Calculated properties

When ilmenite NaBiO3 [R-3] (at 600 K) is calculated with DFT (r2SCAN), the a-axis lattice thermal conductivity of a single 100 nm grain is 2.5 W/m·K, the b-axis lattice thermal conductivity of a single 100 nm grain is 2.5 W/m·K and the intragrain lattice thermal conductivity along c for a grain size of 100 nm is 1.0 W/m·K.
When Ni2NbBO6 [Pnma] is calculated with r2SCAN+U and HSE06, the highest polar LO phonon frequency is 1115 1/cm.
We ran DFT (r2SCAN) on La3AlCrS7 [P2_1, monoclinic] (temperature: 300 K) and found that its median mean free path (MFP) of heat-conducting phonons is 31 nm, its median phonon group velocity (heat-carrying modes) is 2.5 km/s and its median relaxation time of heat-carrying phonons is 11 ps.
When Rb3VO(CO3)(O2)2 [Cm, monoclinic] (temperature: 300 K) is calculated with DFT (r2SCAN), the a-axis lattice thermal conductivity of a single 100 nm grain is 0.59 W/m·K, the b-axis lattice thermal conductivity of a single 100 nm grain is 0.64 W/m·K and the intragrain lattice thermal conductivity along c for a grain size of 100 nm is 0.78 W/m·K.
When half-Heusler TaPtGa (temperature: 600 K) is calculated with DFT (r2SCAN), the wavenumber below which modes carry 50% of the heat in a polycrystal with 100 nm grains is 88 1/cm and the wavenumber below which modes carry 90% of the heat in a polycrystal with 100 nm grains is 150 1/cm.
We ran HSE06 + SOC on BeSnSb2 [I-42d, tetragonal] and found that its intrinsic a-axis conductivity per unit relaxation time (σ_a/τ) at room temperature is 0.00099 ×10¹⁸ per Ω m s, its intrinsic a-axis conductivity per unit relaxation time (σ_a/τ) at T = 600 K is 0.11 ×10¹⁸ per Ω m s, its intrinsic a-axis conductivity per unit relaxation time (σ_a/τ) at T = 900 K is 0.75 ×10¹⁸ per Ω m s, its relaxation-time-normalized electrical conductivity of the undoped crystal parallel to the c axis at room temperature is 0.00053 ×10¹⁸ per Ω m s, its relaxation-time-normalized electrical conductivity of the undoped crystal parallel to the c axis at 600 K is 0.061 ×10¹⁸ per Ω m s and its relaxation-time-normalized electrical conductivity of the undoped crystal parallel to the c axis at 900 K is 0.40 ×10¹⁸ per Ω m s.
When valence-band holes in ZrSnF6 [P2/c, monoclinic] is calculated with r2SCAN + SOC, the Seebeck coefficient S at room temperature and doping concentration 1e+18 cm⁻³ is 560 μV K⁻¹, the Seebeck coefficient S at room temperature and doping concentration 1e+19 cm⁻³ is 364 μV K⁻¹, the Seebeck coefficient S at room temperature and doping concentration 1e+20 cm⁻³ is 183 μV K⁻¹ and the Seebeck coefficient S at room temperature and doping concentration 1e+21 cm⁻³ is 83 μV K⁻¹.
We ran HSE06 + SOC on holes in AgAlGe2O6 [C2/c] and found that its Seebeck coefficient S at T = 900 K and doping concentration 1e+18 cm⁻³ is 759 μV K⁻¹, its Seebeck coefficient S at T = 900 K and doping concentration 1e+19 cm⁻³ is 561 μV K⁻¹, its Seebeck coefficient S at T = 900 K and doping concentration 1e+20 cm⁻³ is 362 μV K⁻¹ and its Seebeck coefficient S at T = 900 K and doping concentration 1e+21 cm⁻³ is 164 μV K⁻¹.
We ran PBEsol+U on CuSnF6 [P-1, triclinic] and found that its highest polar LO phonon frequency is 632 1/cm.
When electrons in RbAl(SO4)2 [P-3m1] is calculated with r2SCAN + SOC, the Seebeck coefficient S at T = 900 K and doping concentration 1e+18 cm⁻³ is -554 μV K⁻¹, the Seebeck coefficient S at T = 900 K and doping concentration 1e+19 cm⁻³ is -356 μV K⁻¹ and the Seebeck coefficient S at T = 900 K and doping concentration 1e+20 cm⁻³ is -171 μV K⁻¹.
We ran DFT (r2SCAN) on chalcopyrite AgGaSe2 [I-42d] (at 300 K) and found that its median mean free path (MFP) of heat-conducting phonons is 8.7 nm, its median phonon group velocity (heat-carrying modes) is 1.4 km/s and its median relaxation time of heat-carrying phonons is 5.4 ps.
When holes in Cu2ZnSiSe2S2 [C2] is calculated with r2SCAN + SOC, the Seebeck coefficient S at T = 600 K and doping concentration 1e+18 cm⁻³ is 698 μV K⁻¹, the Seebeck coefficient S at T = 600 K and doping concentration 1e+19 cm⁻³ is 500 μV K⁻¹, the Seebeck coefficient S at T = 600 K and doping concentration 1e+20 cm⁻³ is 309 μV K⁻¹ and the Seebeck coefficient S at T = 600 K and doping concentration 1e+21 cm⁻³ is 154 μV K⁻¹.